Calculated properties

At the r²SCAN+D4 level, monoclinic holmium(III) telluride [C2/m] shows a density of 6.90 g/cm³ and an energy above competing phases of 55 meV/atom.

At the r2SCAN level, monoclinic B$_{11}$C$_{12}$N$_{9}$ [Pm] shows a density of 2.16 g/cm³, an energy above competing phases of 76 meV/atom, a cohesive energy of 7.04 eV/atom and a states at Fermi level of 0.06 per eV per atom.

According to r2SCAN, orthorhombic HfO$_{4}$Pb [Cmmm] has a density of 9.36 g/cm³, an energy above competing phases of 30 meV/atom and a cohesive energy of 5.78 eV/atom.

At the r2SCAN level, hexagonal HfN$_{2}$Ta [P6$_{3}$/mmc] shows a density of 14.56 g/cm³, an energy above competing phases of 171 meV/atom, a cohesive energy of 7.44 eV/atom and a states at Fermi level of 0.45 per eV per atom.

According to r2SCAN, CuSc6Hf2N9 [R-3m] has a density of 6.34 g/cm³, an energy above competing phases of 27 meV/atom and a cohesive energy of 6.59 eV/atom.

According to PBEsol, cubic AuCdMg [F$\bar{4}$3m] has a density of 8.43 g/cm³, an energy above competing phases of 96 meV/atom and a states at Fermi level of 0.43 per eV per atom.

At the r2SCAN level, Nb11N14 [P31] shows a density of 7.13 g/cm³, an energy above competing phases of 55 meV/atom, a cohesive energy of 6.70 eV/atom and a states at Fermi level of 0.23 per eV per atom.

According to r2SCAN, tetragonal Au$_{2}$GaNi$_{2}$RhZn$_{3}$ [I4mm] has a density of 11.97 g/cm³, an energy above competing phases of 29 meV/atom, a cohesive energy of 3.52 eV/atom and a states at Fermi level of 0.30 per eV per atom.